| Formula | Symmetry | Case | Functional | Remark | Result | lab value |
|---|---|---|---|---|---|---|
| IrO4Ti | Cmmm | neutral H interstitial defect (H_i), 24-atom simulation cell | DFT (PBEsol) | - | maximum host-atom displacement Δr_max 0.240 angstrom | - |
| SrPbTiSnO6 | F-43m | - | DFT (r2SCAN) | doubtful: the cell and its end members may not have kept one structure | ΔE_mix vs. Fm-3m Pb2TiSnO6 and Fm-3m Sr2TiSnO6 -1.059 meV atom⁻¹ | - |
| In5AlP5As | P3m1 | Ga substituting for Al, 1 in 4 | PET-OMat-S+D3(BJ) (machine-learned potential) | - | energy of substitution 0.38 eV | - |
| (1 1 0)-oriented Cu5Ni surface | P4/mmm | film thickness 5.3 Å | DFT (PBEsol) | - | E_vac − EF 4.84 eV | - |
| HgMgSeTe | R3m | - | SevenNet-0 (machine-learned potential) | - | K0 38 GPa | - |
| (1 0 0)-oriented GeO4Si surface | Cmmm | film thickness 9.1 Å | DFT (r2SCAN) | - | EA 4.86 eV | - |
| Ge2TiZr | Amm2 | - | DFT (PBEsol) | - | electronic density of states near the Fermi level (within about 0.2 eV) 0.465 states/eV per atom; mean Fermi velocity ⟨vF⟩ 3.623 10⁵ m/s | - |
| NaSnN | P63mc | (11-20) surface, 5.0 Å film | vdW-DF-C09 | doubtful: it includes the strain energy of another functional's geometry | γ_surf 1.03 J/m^2 | - |
| GeO7SiY2 | Cm | - | DFT (PBE) | - | enthalpy of formation -2.93 eV atom⁻¹ | - |
| (1 1 0)-oriented MnZn surface | Pm-3m | film thickness 8.3 Å | DFT (LDA) | doubtful: it includes the strain energy of another functional's geometry | γ_surf 2.17 J/m^2 | - |
| (0 0 1)-oriented Si-II surface | - | film thickness 4.6 Å | DFT (LDA) | - | theoretical bandgap energy 0.00 eV | bulk Si (phase not stated): band gap 1.17 eV (near 0 K) |
| GeNbSb | P4/nmm | As replacing Sb (As_Sb), sublattice concentration 1/8 | DFT (PBE) | - | electronic density of states near the Fermi level (within about 0.4 eV) 0.274 states/eV per atom | - |